Computed values

* silicon carbide in F-43m, cubic, O substituting for C at the C-core Lomer edge dislocation, Burgers vector 1/2⟨110⟩, line along ⟨110⟩, glide plane (001), core structure: 5/7 ring, one defect per 12.3 Å of line: r²SCAN (remark: this method missed its lab check in Si; may be much too strong, as the cell's other dislocations add to the shear; the crystal between the cell's cores is strongly sheared) binding energy to the dislocation in charge state +2 (positive = attractive) 1.17 eV, binding energy to the dislocation in charge state +1 (positive = attractive) 1.53 eV, binding energy to the dislocation in charge state 0 (positive = attractive) 1.79 eV
* CdTe in F-43m, Al on Cd's site at the perfect screw dislocation, Burgers vector 1/2⟨110⟩, line along ⟨110⟩, core structure: shuffle set, in the middle of a six-membered ring, one defect per 18.5 Å of line: HSE06 on r2SCAN geometries (remark: the same calculation in r2SCAN missed its lab check in Si) binding energy to the dislocation in charge state +1 (positive = attractive) 0.09 eV
* GaAs in F-43m, Bi on As's site at the As core of the Lomer edge dislocation, Burgers vector 1/2⟨110⟩, line along ⟨110⟩, glide plane (001), core structure: 5/7 ring, one defect per 16.0 Å of line: HSE06 on r2SCAN geometries (remark: the same calculation in r2SCAN missed its lab check in Si; the crystal between the cell's cores is strongly sheared) binding energy to the dislocation in charge state 0 (positive = attractive) 0.58 eV
* molybdenum in Im-3m, cubic, Ta_Mo at a ⟨100⟩-type edge dislocation, b = ⟨100⟩, line direction ⟨011⟩, slip plane (011), defect spacing of 8.9 Å along the line: r2SCAN on PBEsol geometries (remark: this method missed its lab check in other metals) dislocation binding energy E_b (E_b > 0 means attraction) 0.24 eV
* tantalum in Im-3m, cubic, Sc solute substituting for Ta at the screw dislocation with Burgers vector 1/2⟨111⟩, b = 1/2⟨111⟩, line direction ⟨111⟩, defect spacing of 8.5 Å along the line: GGA-PBEsol (remark: the same calculation in r2SCAN missed its lab check) dislocation binding energy E_b (E_b > 0 means attraction) 0.28 eV
* Si in Fd-3m, interstitial Ca at the 30° Shockley partial, Burgers vector 1/6⟨112⟩, line along ⟨110⟩, glide plane (111), core structure: glide set, with its core atoms paired along the line, one defect per 15.4 Å of line: dielectric-dependent r2SCAN hybrid on r2SCAN geometries (remark: the same calculation in r2SCAN missed its lab check) binding energy to the dislocation in charge state +2 (positive = attractive) 2.58 eV
* indium phosphide in F-43m, cubic, Li_i at the In-terminated core of the 90° Shockley partial, Burgers vector 1/6⟨112⟩, line along ⟨110⟩, glide plane (111), core structure: glide set, with the double-period reconstruction, one defect per 16.7 Å of line: r²SCAN (remark: this method missed its lab check in Si; includes the potential of a charged line, which depends on the cell) E_b to the dislocation (E_b > 0 attractive), E_F − E_VBM = 0.54 eV 0.35 eV, E_b to the dislocation (E_b > 0 attractive), E_F − E_VBM = 1.03 eV 0.35 eV
* gallium phosphide in F-43m, cubic, V_Ga at the P core of the 30° Shockley partial dislocation, Burgers vector 1/6⟨112⟩, line along ⟨110⟩, glide plane (111), core structure: glide set, with its core atoms paired along the line, one defect per 15.4 Å of line: r²SCAN (remark: this method missed its lab check in Si; includes the potential of a charged line, which depends on the cell; a neighbour fills the vacancy at the core or in the bulk) defect–dislocation binding energy at midgap E_F, q = -1 at the core and q = -2 in the bulk, positive for attraction 1.14 eV, binding energy to the dislocation in charge state +1 (positive = attractive) 1.27 eV, binding energy to the dislocation in charge state -1 (positive = attractive) 1.48 eV, binding energy to the dislocation in charge state -2 (positive = attractive) 1.36 eV, binding energy to the dislocation in charge state -3 (positive = attractive) 1.27 eV
* germanium in Fd-3m, cubic, Se_Ge at the 30° Shockley partial, Burgers vector 1/6⟨112⟩, line along ⟨110⟩, glide plane (111), core structure: glide set, with its core atoms paired along the line, one defect per 16.1 Å of line: r²SCAN (remark: this method missed its lab check in Si) defect–dislocation binding energy at midgap E_F, q = 0 at the core and q = +1 in the bulk, positive for attraction 0.92 eV, binding energy to the dislocation in charge state 0 (positive = attractive) 1.11 eV
* gallium nitride in P63mc, hexagonal, interstitial hydrogen at an undissociated basal-plane screw dislocation, Burgers vector 1/3⟨11-20⟩, line along ⟨11-20⟩, core structure: shuffle set, in the middle of a six-membered ring, one defect per 12.7 Å of line: r²SCAN (remark: this method missed its lab check in Si) binding energy to the dislocation in charge state +1 (positive = attractive) 1.55 eV, binding energy to the dislocation in charge state -1 (positive = attractive) 2.16 eV
* Au in Fm-3m, Ni on Au's site at the 1/2⟨110⟩ 60° dislocation, Burgers vector 1/2⟨110⟩, line along ⟨110⟩, glide plane (111), one defect per 8.7 Å of line: r2SCAN on PBEsol geometries (remark: this method missed its lab check in other metals) dislocation binding energy E_b (E_b > 0 means attraction) 0.12 eV
* rhodium in Fm-3m, cubic, Rh-site Ge impurity at the edge dislocation (b = 1/2⟨110⟩), b = 1/2⟨110⟩, ξ ∥ ⟨112⟩, (111) glide plane, defect repeated periodically every 9.3 Å along the line: RPBE on PBEsol geometries (remark: the same calculation in r2SCAN missed its lab check in other metals) dislocation binding energy E_b (E_b > 0 means attraction) 0.41 eV